gas-phase dissociative electron attachment e⁻ + Cr(CO)5(SMe2) → Cr(CO)4(SMe2)⁻ + CO by r2SCAN-D4//ωB97X-D3(BJ) (remark: not checked against measurements) → E$_{th}$ (thermochemical, 0 K) 0.13 eV
gas-phase DEA channel Mo(CO)3(NH3) + e⁻ → Mo(CO)3⁻ + NH3 by CCSD(T)//ωB97X-D3(BJ) (remark: not checked against measurements) → E$_{th}$ (thermochemical, 0 K) -0.03 eV
the gas-phase dissociative electron attachment e⁻ + SeCl(OtBu) → Se(OtBu) + Cl⁻ by ωB97M-V//ωB97X-D3(BJ) (remark: not checked against measurements) → E$_{th}$ (thermochemical, 0 K) -0.96 eV
gas-phase ion-pair formation e⁻ + InMe(NMe2) → InMe⁻ + NMe2⁺ (rearranged) + e⁻ by ωB97M-V//ωB97X-D3(BJ) (remark: not checked against measurements) → E$_{th}$ (thermochemical, 0 K) 6.68 eV
gas-phase ion-pair formation e⁻ + SbCl2(NMe2) → SbCl2⁻ + NMe2⁺ (rearranged) + e⁻ by ωB97M-V//ωB97X-D3(BJ) (remark: not checked against measurements; a ground state's spin is unsure) → E$_{th}$ (thermochemical, 0 K) 6.24 eV
gas-phase ion-pair formation e⁻ + CoCp(py) → Co(py)⁺ + Cp⁻ + e⁻, py: pyridine by PBE0-D3(BJ)//ωB97X-D3(BJ) (remark: not checked against measurements) → E$_{th}$ (thermochemical, 0 K) 7.32 eV
gas-phase dissociative ionization e⁻ + ScH(NMe2)2 → Sc(NMe2)2 + H⁺ + 2 e⁻ by CCSD(T)//ωB97X-D3(BJ) (remark: not checked against measurements) → E$_{th}$ (thermochemical, 0 K) 16.81 eV
the gas-phase dissociative electron attachment e⁻ + VCpF → VF⁻ + Cp by PBE0-D3(BJ)//ωB97X-D3(BJ) (remark: not checked against measurements) → E$_{th}$ (thermochemical, 0 K) 3.75 eV
gas-phase ion-pair formation e⁻ + W(CO)4(NMe3) → W(CO)3(NMe3)⁻ + CO⁺ + e⁻ by PBE0-D3(BJ)//ωB97X-D3(BJ) (remark: not checked against measurements) → E$_{th}$ (thermochemical, 0 K) 14.99 eV
gas-phase dissociative electron attachment e⁻ + AsH(OiPr)2 → As(OiPr)2 + H⁻ by PBE0-D3(BJ)//ωB97X-D3(BJ) (remark: not checked against measurements) → E$_{th}$ (thermochemical, 0 K) 2.21 eV
gas-phase ion-pair formation e⁻ + SeCl(NEt2) → SeCl⁻ + NEt2⁺ (rearranged) + e⁻ by PBE0-D3(BJ)//ωB97X-D3(BJ) (remark: not checked against measurements) → E$_{th}$ (thermochemical, 0 K) 5.09 eV
gas-phase ion-pair formation e⁻ + Rh(NMe2) → Rh⁻ + NMe2⁺ (rearranged) + e⁻ by B2GP-PLYP-D3(BJ)//ωB97X-D3(BJ) (remark: not checked against measurements; an atom's spin-orbit lowering may be too small) → E$_{th}$ (thermochemical, 0 K) 6.96 eV
the gas-phase ion-pair formation e⁻ + ZnEt(NMe2) → ZnEt⁻ + NMe2⁺ (rearranged) + e⁻ by PBE0-D3(BJ)//ωB97X-D3(BJ) (remark: not checked against measurements) → E$_{th}$ (thermochemical, 0 K) 7.93 eV
gas-phase dissociative electron attachment e⁻ + V(NHMe)4 → V(NHMe)3 + NHMe⁻ by ωB97M-V//ωB97X-D3(BJ) (remark: not checked against measurements) → E$_{th}$ (thermochemical, 0 K) 2.66 eV
gas-phase dissociative ionization e⁻ + CoH(iPr-amd) → Co(iPr-amd) + H⁺ + 2 e⁻, iPr-amd: N,N'-diisopropylacetamidinato by B2GP-PLYP-D3(BJ)//ωB97X-D3(BJ) (remark: not checked against measurements; spin-contaminated; an electronic state is unsure) → E$_{th}$ (thermochemical, 0 K) 17.00 eV
the gas-phase dissociative ionization e⁻ + LaCl2(OSiMe3) → LaCl(OSiMe3) + Cl⁺ + 2 e⁻ by ωB97M-V//ωB97X-D3(BJ) (remark: not checked against measurements) → E$_{th}$ (thermochemical, 0 K) 18.36 eV
gas-phase dissociative ionization e⁻ + CoCp(chd) → CoCp + chd⁺ + 2 e⁻, chd: 1,3-cyclohexadiene by B2GP-PLYP-D3(BJ)//ωB97X-D3(BJ) (remark: not checked against measurements) → E$_{th}$ (thermochemical, 0 K) 11.52 eV
gas-phase dissociative electron attachment e⁻ + SnMe2(iPr) → SnMe(iPr)⁻ + CH3 by CCSD(T)//ωB97X-D3(BJ) (remark: not checked against measurements) → E$_{th}$ (thermochemical, 0 K) 0.81 eV
gas-phase negative ion formation via e⁻ + WOF$_4$(AsH$_3$) → WOF$_3$(AsH$_3$)⁻ + F by CCSD(T)//ωB97X-D3(BJ) (remark: not checked against measurements; some of this molecule's thresholds have a large triples correction; a ground state's spin is unsure) → E$_{th}$ (thermochemical, 0 K) 3.86 eV
gas-phase dissociative ionization e⁻ + Y(iPr)Cl2 → Y(iPr)Cl + Cl⁺ + 2 e⁻ by B2GP-PLYP-D3(BJ)//ωB97X-D3(BJ) (remark: not checked against measurements) → E$_{th}$ (thermochemical, 0 K) 18.27 eV
gas-phase dissociative electron attachment e⁻ + TeMePh → TeMe + Ph⁻ by B2GP-PLYP-D3(BJ)//ωB97X-D3(BJ) (remark: not checked against measurements) → E$_{th}$ (thermochemical, 0 K) 1.67 eV
gas-phase dissociative ionization e⁻ + AlMe2(iPr-amd) → AlMe2 + iPr-amd⁺ (rearranged) + 2 e⁻, iPr-amd: N,N'-diisopropylacetamidinato by ωB97M-V//ωB97X-D3(BJ) (remark: not checked against measurements) → E$_{th}$ (thermochemical, 0 K) 10.83 eV
gas-phase negative ion formation via e⁻ + ReOF$_4$ → ReOF$_3$⁻ + F by CCSD(T)//ωB97X-D3(BJ) (remark: not checked against measurements; some of this molecule's thresholds have a large triples correction) → E$_{th}$ (thermochemical, 0 K) 1.57 eV
gas-phase ion-pair formation e⁻ + SbCl3(OMe2) → SbCl2(OMe2)⁺ + Cl⁻ + e⁻ by PBE0-D3(BJ)//ωB97X-D3(BJ) (remark: not checked against measurements) → E$_{th}$ (thermochemical, 0 K) 6.60 eV
gas-phase dissociative electron attachment e⁻ + Zr(GeH3)(NMe2)3 → Zr(NMe2)3 + GeH3⁻ by B2GP-PLYP-D3(BJ)//ωB97X-D3(BJ) (remark: not checked against measurements) → E$_{th}$ (thermochemical, 0 K) 1.56 eV
gas-phase dissociative electron attachment e⁻ + Ti(NHtBu)(OMe)3 → Ti(OMe)3⁻ + NHtBu by r2SCAN-D4//ωB97X-D3(BJ) (remark: not checked against measurements) → E$_{th}$ (thermochemical, 0 K) 3.37 eV
gas-phase dissociative ionization e⁻ + Cr(CO)4(NCMe) → Cr(CO)3(NCMe) + CO⁺ + 2 e⁻, NCMe: acetonitrile by r2SCAN-D4//ωB97X-D3(BJ) (remark: not checked against measurements) → E$_{th}$ (thermochemical, 0 K) 15.27 eV
dipolar dissociation (DD) channel e⁻ + WF$_5$(SH) → F⁻ + [WF$_4$(SH)]⁺ + e⁻ (gas phase) by CCSD(T)//ωB97X-D3(BJ) (remark: not checked against measurements; some of this molecule's thresholds have a large triples correction) → E$_{th}$ (thermochemical, 0 K) 9.66 eV
gas-phase DEA channel Mn(NH2)(CO)3 + e⁻ → Mn(CO)3⁻ + NH2 by PBE0-D3(BJ)//ωB97X-D3(BJ) (remark: not checked against measurements; the double hybrid and the other functionals disagree; a ground state's spin is unsure) → E$_{th}$ (thermochemical, 0 K) 1.69 eV
gas-phase dissociative electron attachment e⁻ + Cu(nacnac)(SMe2) → Cu(SMe2)⁻ (as loosely held pieces) + nacnac, nacnac: N,N'-dimethyl-2,4-pentanediiminato by PBE0-D3(BJ)//ωB97X-D3(BJ) (remark: not checked against measurements; a ground state's spin is unsure) → E$_{th}$ (thermochemical, 0 K) 3.06 eV
gas-phase dissociative electron attachment e⁻ + HfCl4(NCMe) → HfCl3(NCMe)⁻ + Cl, NCMe: acetonitrile by B2GP-PLYP-D3(BJ)//ωB97X-D3(BJ) (remark: not checked against measurements) → E$_{th}$ (thermochemical, 0 K) 2.00 eV
gas-phase dissociative ionization e⁻ + AlMe2(StBu) → AlMe2⁺ + StBu + 2 e⁻ by CCSD(T)//ωB97X-D3(BJ) (remark: not checked against measurements) → E$_{th}$ (thermochemical, 0 K) 10.19 eV